Q: What does PBE+D3 give for trigonal C6 Si5 Sn1 in P3m1?
A: The electron effective mass is 0.42 m_e.

Task: estimate the PBE+D3(BJ) result for Al7Te10 in R32 (+1% biaxial strain in the (10-10) plane) (remark: doubtful: the k-points may have missed a band edge, or a crossing of bands).
Answer: electron effective mass 0.70 m_e

Task: estimate the DFT-LDA result for rhombohedral H6 Na3 O7 Ta1 in R3 (biaxial ε_∥ = +1.6%, (0001) plane).
Answer: electron effective mass 0.54 m_e

Q: What does DFT-LDA give for trigonal Al1 In1 Se1 Te1 in P3m1 (biaxial ε_∥ = -0.8%, (0001) plane)?
A: The electron effective mass is 0.12 m_e.

Task: estimate the DFT (PBE) result for monoclinic Ge6 Se1 Sn1 Te6 in Cm (uniaxial [100] strain of +3%).
Answer: electron effective mass 0.25 m_e

Q: What does DFT (PBE) give for tetragonal Al2 Bi1 La1 O6 in I-42m?
A: The electron effective mass is 0.31 m_e.

Q: What does r²SCAN+rVV10 give for tetragonal Ca1 Hf2 O6 Pb1 in I-42m (remark: doubtful)?
A: The electron effective mass is 0.45 m_e.

Task: estimate the DFT-LDA result for trigonal Cd1 Mg1 S1 Se1 in P3m1 (uniaxial [1-100] strain of +0.5%).
Answer: electron effective mass 0.15 m_e

Task: estimate the revTPSS result for orthorhombic Cs1 Lu1 O6 Zr2 in Amm2 (pressure: 1.5 GPa).
Answer: electron effective mass 1.13 m_e

Task: estimate the DFT (PBE) result for rhombohedral Bi1 Lu1 O6 Sc2 in R32.
Answer: electron effective mass 0.56 m_e

Q: What does PBE+D3(BJ) give for monoclinic Mo3 S6 Se2 W1 in Cm (pressure: 2 GPa) (remark: doubtful)?
A: The electron effective mass is 0.51 m_e.

Task: estimate the BLYP+D3 result for monoclinic Cd2 Te3 Zn1 in Cm (uniaxial [001] strain of -1%).
Answer: electron effective mass 0.06 m_e

Task: estimate the DFT (PBEsol) result for GeSi3O8 in P2/m.
Answer: electron effective mass 0.46 m_e

Q: What does DFT (PBE) give for Pb4Ti2Sb2O13 in Imm2 (+1.5% biaxial strain in the (100) plane)?
A: The electron effective mass is 0.32 m_e.

Q: What does r2SCAN meta-GGA give for monoclinic ordered Si2.5Ge0.5N4 in Pm (under biaxial strain of +3% in the (001) plane, other dimensions fixed)?
A: The electron effective mass is 0.42 m_e.

Task: estimate the DFT (PBE) result for monoclinic Al1 O4 Ta1 in C2/m (biaxial ε_∥ = -1%, (001) plane).
Answer: electron effective mass 1.14 m_e

Task: estimate the DFT (PBEsol) result for a sheet of In2Ga2SSe3 (-0.75% biaxial strain in its plane).
Answer: electron effective mass 0.21 m_e

Task: estimate the r2SCAN meta-GGA result for scheelite-type PbWO4 in I41/a (at 6 GPa).
Answer: electron effective mass 0.99 m_e

Task: estimate the DFT (PBE) result for BaPbTi2O6 in Amm2 (on the lattice of BaPbZr2O6).
Answer: electron effective mass 1.32 m_e

Task: estimate the TASK result for rhombohedral Bi1 Na1 Se2 in R-3m.
Answer: electron effective mass 0.25 m_e

Q: What does DFT (PBE) give for tetragonal Al1 Ba2 O6 Ta1 in P4/mmm (sheared by +1.8% between the [100] and [001] axes) (remark: doubtful)?
A: The electron effective mass is 0.43 m_e.

Q: What does r2SCAN meta-GGA give for perovskite CsCdF3 (under biaxial strain of +2% in the (001) plane, other dimensions fixed)?
A: The electron effective mass is 0.43 m_e.

Q: What does rev-vdW-DF2 give for orthorhombic Al3 As1 P1 Sb1 in Imm2?
A: The electron effective mass is 0.19 m_e.

Task: estimate the DFT (PBE) result for rhombohedral Cu1 O1 S1 Sb1 in R3m.
Answer: electron effective mass 0.58 m_e

Task: estimate the r²SCAN+rVV10 result for tetragonal ordered Sr0.5Ca0.5Br2 in P4/nmm.
Answer: electron effective mass 0.37 m_e

Task: estimate the DFT-LDA result for rhombohedral ordered InSe0.5S0.5 in R3m.
Answer: electron effective mass 0.08 m_e

Task: estimate the PBE+D3(BJ) result for tetragonal ordered Mg0.5Zn0.5O in P-4m2 (under biaxial strain of -2.4% in the (110) plane, other dimensions fixed).
Answer: electron effective mass 0.28 m_e

Q: What does DFT (PBEsol) give for tetragonal La1 O4 Pb1 Sc1 in I4mm (uniaxial [001] strain of +1.5%)?
A: The electron effective mass is 0.45 m_e.

Q: What does DFT (PBE) give for Cd2Zn6SeS5Te2 in Cmm2 (+2% biaxial strain in the (001) plane)?
A: The electron effective mass is 0.11 m_e.

Task: estimate the AM05 result for ZnTe in F-43m.
Answer: electron effective mass 0.09 m_e
Measurements on ZnTe (F-43m) find an electron mass of 0.122 m_e (cubic).

Task: estimate the GLLB-SC result for Sc3InN4 in C2/m.
Answer: electron effective mass 0.50 m_e

Task: estimate the PBE+D3(BJ) result for trigonal Ga4 S1 Se2 Te1 in P3m1 (uniaxial [11-20] strain of +1%).
Answer: electron effective mass 0.11 m_e